Simulation summary

According to DFT (LDA), monoclinic Zn2Ba2PAsO [Cm] has an electron effective mass m* of 0.27 m_e.
According to DFT (PBEsol), orthorhombic HgCd2SSe2 [Cmc2_1] (remark: doubtful: the gap is so narrow that the bands may be inverted) has an electron effective mass m* of 0.03 m_e.
At the rVV10 level, C13H10N4Te5 [C2] (-1.5% biaxial strain in the (010) plane) shows an electron effective mass m* of 2.77 m_e.
At the HLE17 level, HgMg2S3 [P3m1] shows an electron effective mass m* of 0.27 m_e.
According to rSCAN, LiIn2S3I [Cm] (on the lattice of LiIn2Se3I) has an electron effective mass m* of 0.31 m_e.
According to rVV10, hexagonal AlB2N3 [P6_3/m] has an electron effective mass m* of 0.43 m_e.
According to HSE06+D3, SBr3 [Cm] (remark: doubtful: two programs disagree under rev-vdW-DF2) has an electron effective mass m* of 1.95 m_e.
At the r²SCAN+D3(BJ) level, CTe2 [Pbcn] (remark: doubtful) shows an electron effective mass m* of 0.70 m_e.